First-principles data

According to G0W0@ωB97X-D3(BJ)//ωB97X-D3(BJ), gaseous Cu(O2CH) (name: (formato)copper) (remark: not checked against measurements) has a binding energy of occupied level 1 (counted from the highest, with levels of like energy grouped) of 9.3 eV, a binding energy of occupied level 2 (counted from the highest, with levels of like energy grouped) of 10.3 eV, a binding energy of occupied level 3 (counted from the highest, with levels of like energy grouped) of 10.4 eV, a binding energy of occupied level 4 (counted from the highest, with levels of like energy grouped) of 10.6 eV, a binding energy of occupied level 5 (counted from the highest, with levels of like energy grouped) of 11.2 eV and a binding energy of occupied level 6 (counted from the highest, with levels of like energy grouped) of 11.6 eV.